Simulation summary

* Pb<sub>3</sub>CGe<sub>2</sub> in I-4m2, tetragonal: HSE12s C<sub>33</sub> 80.22 GPa, C<sub>44</sub> 35.73 GPa, ν (Hill average) 0.279, isotropic aggregate V<sub>P</sub> 3.378 km s⁻¹, polycrystalline transverse sound velocity 1.869 km s⁻¹, elastic Debye temperature θ<sub>D</sub> 207.3 K
* Rb<sub>2</sub>PoI<sub>6</sub> in I4/m, tetragonal: DFT (PBEsol) C<sub>33</sub> 20.04 GPa, C<sub>44</sub> 3.54 GPa, ν (Hill average) 0.335, isotropic aggregate V<sub>P</sub> 1.862 km s⁻¹, polycrystalline transverse sound velocity 0.928 km s⁻¹, elastic Debye temperature θ<sub>D</sub> 88.48 K
* GaMoAs in P4/nmm, tetragonal: DFT (PBEsol) C<sub>33</sub> 374.9 GPa, C<sub>44</sub> 104.4 GPa, ν (Hill average) 0.229, isotropic aggregate V<sub>P</sub> 6.149 km s⁻¹, polycrystalline transverse sound velocity 3.647 km s⁻¹, elastic Debye temperature θ<sub>D</sub> 483.1 K
* Ag<sub>3</sub>Nb<sub>4</sub> in P6/mmm, hexagonal: DFT (PBEsol) C<sub>33</sub> 304.7 GPa, C<sub>44</sub> 53.97 GPa, ν (Hill average) 0.334, isotropic aggregate V<sub>P</sub> 5.211 km s⁻¹, polycrystalline transverse sound velocity 2.603 km s⁻¹, elastic Debye temperature θ<sub>D</sub> 336.4 K
* Mo3S5Te in P3m1: GFN1-xTB (tight binding) (remark: doubtful: it relaxed to a cell whose proportions differ from the given one's by over 8%) C<sub>33</sub> 110.0 GPa, C<sub>44</sub> 18.34 GPa, ν (Hill average) 0.269
* KAuI<sub>2</sub> (potassium diiodoaurate) in P6<sub>3</sub>/mmc, hexagonal: DFT (PBEsol) C<sub>33</sub> 19.15 GPa, C<sub>44</sub> 0.52 GPa, ν (Hill average) 0.428, isotropic aggregate V<sub>P</sub> 1.540 km s⁻¹, polycrystalline transverse sound velocity 0.545 km s⁻¹, elastic Debye temperature θ<sub>D</sub> 48.71 K
* Al<sub>5</sub>ZrTaTi in P4/mmm, tetragonal: DFT (PBEsol) C<sub>33</sub> 225.7 GPa, C<sub>44</sub> 98.36 GPa, ν (Hill average) 0.224, isotropic aggregate V<sub>P</sub> 6.350 km s⁻¹, polycrystalline transverse sound velocity 3.785 km s⁻¹, elastic Debye temperature θ<sub>D</sub> 489.6 K
* Au<sub>4</sub>PdSr in P-6m2, hexagonal: DFT (PBEsol) C<sub>33</sub> 225.8 GPa, C<sub>44</sub> 39.74 GPa, isotropically averaged Drude plasma energy 4.697 eV, bare in-plane plasma frequency ω<sub>p</sub>,ab 4.567 eV, intraband plasma frequency ω<sub>p</sub> (E ∥ c) 4.946 eV, bulk resistivity × MFP, directional mean 18.60 10⁻¹⁶ Ω m²
* RhRuLa<sub>2</sub>Ge<sub>2</sub> in P-4m2, tetragonal: DFT (PBEsol) C<sub>33</sub> 99.18 GPa, C<sub>44</sub> 21.74 GPa, isotropically averaged Drude plasma energy 2.662 eV, bare in-plane plasma frequency ω<sub>p</sub>,ab 2.466 eV, intraband plasma frequency ω<sub>p</sub> (E ∥ c) 3.015 eV, bulk resistivity × MFP, directional mean 23.92 10⁻¹⁶ Ω m²
* AlAuZr<sub>4</sub>N<sub>2</sub> in P-6m2, hexagonal: DFT (PBEsol) C<sub>33</sub> 276.0 GPa, C<sub>44</sub> 68.30 GPa, ν (Hill average) 0.298, isotropic aggregate V<sub>P</sub> 5.713 km s⁻¹, polycrystalline transverse sound velocity 3.062 km s⁻¹, elastic Debye temperature θ<sub>D</sub> 403.4 K
* PbInTe in R-3m, rhombohedral: rVV10 C<sub>33</sub> 40.19 GPa, C<sub>44</sub> 7.65 GPa, ν (Hill average) 0.353
* Ni<sub>2</sub>PtIrGe<sub>2</sub> in P4mm, tetragonal: DFT (PBEsol) C<sub>33</sub> 360.5 GPa, C<sub>44</sub> 36.72 GPa, isotropically averaged Drude plasma energy 3.510 eV, bare in-plane plasma frequency ω<sub>p</sub>,ab 3.496 eV, intraband plasma frequency ω<sub>p</sub> (E ∥ c) 3.537 eV, bulk resistivity × MFP, directional mean 16.11 10⁻¹⁶ Ω m²
* KNaLiSb in R3m: DFT (PBEsol) C<sub>33</sub> 19.76 GPa, C<sub>44</sub> 5.52 GPa, ν (Hill average) 0.212, isotropic aggregate V<sub>P</sub> 3.335 km s⁻¹, polycrystalline transverse sound velocity 2.015 km s⁻¹, elastic Debye temperature θ<sub>D</sub> 208.7 K
* Ba2AgN in R3m: DFT (PBEsol) C<sub>33</sub> 68.51 GPa, C<sub>44</sub> 17.84 GPa, ν (Hill average) 0.326, isotropic aggregate V<sub>P</sub> 2.940 km s⁻¹, polycrystalline transverse sound velocity 1.495 km s⁻¹, elastic Debye temperature θ<sub>D</sub> 165.3 K
* Au<sub>2</sub>V<sub>3</sub> in I4/mmm, tetragonal: DFT (PBEsol) C<sub>33</sub> 232.7 GPa, C<sub>44</sub> 64.57 GPa, ν (Hill average) 0.365, isotropic aggregate V<sub>P</sub> 4.649 km s⁻¹, polycrystalline transverse sound velocity 2.143 km s⁻¹, elastic Debye temperature θ<sub>D</sub> 294.7 K
* YCuZnAl2 in I4mm: DFT (PBEsol) C<sub>33</sub> 141.9 GPa, C<sub>44</sub> 62.10 GPa, ν (Hill average) 0.268, isotropic aggregate V<sub>P</sub> 5.655 km s⁻¹, polycrystalline transverse sound velocity 3.185 km s⁻¹, elastic Debye temperature θ<sub>D</sub> 407.7 K
* Pd<sub>3</sub>Mo in P6<sub>3</sub>/mmc, hexagonal: DFT (PBEsol) C<sub>33</sub> 414.7 GPa, C<sub>44</sub> 72.94 GPa, max. Γ phonon freq. (computed cell) 236.0 cm^-1, ν (Hill average) 0.326, isotropic aggregate V<sub>P</sub> 5.546 km s⁻¹, polycrystalline transverse sound velocity 2.817 km s⁻¹
* P<sub>4</sub>Te<sub>3</sub> in R-3m, rhombohedral: r2SCAN meta-GGA (remark: doubtful: it relaxed to a cell whose proportions differ from the given one's by over 8%) C<sub>33</sub> 11.98 GPa, C<sub>44</sub> 27.05 GPa, ν (Hill average) 0.243, isotropic aggregate V<sub>P</sub> 3.067 km s⁻¹, polycrystalline transverse sound velocity 1.788 km s⁻¹, elastic Debye temperature θ<sub>D</sub> 206.2 K
* Ni2AuSn in I4/mmm: DFT (PBEsol) C<sub>33</sub> 203.6 GPa, C<sub>44</sub> 79.29 GPa, ν (Hill average) 0.384
* PdPtAgIn in I4/mmm: DFT (PBEsol) C<sub>33</sub> 185.1 GPa, C<sub>44</sub> 81.45 GPa, ν (Hill average) 0.372, isotropic aggregate V<sub>P</sub> 4.077 km s⁻¹, polycrystalline transverse sound velocity 1.838 km s⁻¹, elastic Debye temperature θ<sub>D</sub> 243.1 K
* Al<sub>4</sub>GaRhSc in P4/mmm, tetragonal: HSE06 hybrid DFT C<sub>33</sub> 205.8 GPa, C<sub>44</sub> 68.85 GPa, ν (Hill average) 0.243, isotropic aggregate V<sub>P</sub> 6.545 km s⁻¹, polycrystalline transverse sound velocity 3.812 km s⁻¹, elastic Debye temperature θ<sub>D</sub> 492.0 K